AcPdSb (P6$_3$/mmc) was studied in r²SCAN+rVV10, where its Fermi-level DOS including spin-orbit effects equals 0.14 per eV per atom.
Within r²SCAN, SrLaAu$_{10}$ (Pmmm) is found to have a Fermi-level DOS including spin-orbit effects of 0.44 per eV per atom.
Within r²SCAN, VPdPt$_{14}$ (P4/mmm) is found to have a Fermi-level DOS including spin-orbit effects of 1.29 per eV per atom.
Ni$_3$Pt$_5$ (Cmmm) was studied in r²SCAN, where its Fermi-level DOS including spin-orbit effects equals 1.20 per eV per atom and its spin-orbit-corrected cohesive energy E$_{coh}$ equals 5.02 eV atom⁻¹.
La$_3$NiRh$_2$InSn$_2$ (Amm2) was studied in r²SCAN, where its Fermi-level DOS including spin-orbit effects equals 0.70 per eV per atom.
Within r²SCAN, Ta$_2$Nb$_6$V (P-1) is found to have a Fermi-level DOS including spin-orbit effects of 1.27 per eV per atom and a spin-orbit-corrected cohesive energy E$_{coh}$ of 6.40 eV atom⁻¹.
U$_2$Ni$_{12}$P$_7$ (P-6) was studied in r²SCAN, where its Fermi-level DOS including spin-orbit effects equals 0.72 per eV per atom.
MgAu$_7$Ga$_2$Bi$_2$ (C2/m) was studied in r²SCAN, where its Fermi-level DOS including spin-orbit effects equals 0.37 per eV per atom.
Pd$_{12}$ZnBi$_3$ (P4/mmm) was studied in r²SCAN, where its Fermi-level DOS including spin-orbit effects equals 0.28 per eV per atom.
Within r²SCAN, HfZrCoAs (P2$_1$/m) is found to have a Fermi-level DOS including spin-orbit effects of 0.58 per eV per atom.
SrCoSn2 (Cmcm) was studied in r²SCAN, where its Fermi-level DOS including spin-orbit effects equals 0.47 per eV per atom.
Within r²SCAN, ScHf$_2$NiCu$_2$Al$_3$ (Amm2) is found to have a Fermi-level DOS including spin-orbit effects of 0.51 per eV per atom and a spin-orbit-corrected cohesive energy E$_{coh}$ of 4.89 eV atom⁻¹.
Within r²SCAN, Y$_5$Tl$_3$ (P6$_3$/mcm) is found to have a Fermi-level DOS including spin-orbit effects of 0.96 per eV per atom.
Sr$_2$PtCu$_3$ (Pmm2) was studied in r²SCAN, where its Fermi-level DOS including spin-orbit effects equals 0.36 per eV per atom.
ScIr$_4$B$_4$ (P4$_2$/nmc) was studied in r²SCAN, where its Fermi-level DOS including spin-orbit effects equals 0.42 per eV per atom and its spin-orbit-corrected cohesive energy E$_{coh}$ equals 6.51 eV atom⁻¹.
Within r²SCAN+rVV10, Ag$_5$PTe$_6$ (C2/m) is found to have a Fermi-level DOS including spin-orbit effects of 0.47 per eV per atom.